DFT results

HISS predicts that Ga substituting for Si near the SiO2/GaN interfaces on both polar faces (N-face (000-1) GaN/a-SiO2 interface 2, site 2.0 Å into the SiO2, bonded to 1 N + 3 O) (remark: one site in one model; involves a charge at which the stack's own anions bond to each other; the same calculation in HSE06 missed its lab check) has a +1/0 CTL relative to the GaN VBM of 0.46 eV.
DFT-r2SCAN gives an O vacancy with 2 N in place of 2 O beside it near the interface of Al2O3 on GaN(0001) (0.8 Å into the amorphous Al2O3 from interface 1, the Ga face, (0001), of GaN against Al2O3) (remark: one site in one model; a metastable level in HSE06; the glass itself may hold the carrier; the defect moves or rebonds away from this site; includes a wider rearrangement of the stack; the same calculation in HSE06 missed its lab check) a +1/0 CTL relative to the GaN VBM of 0.04 eV.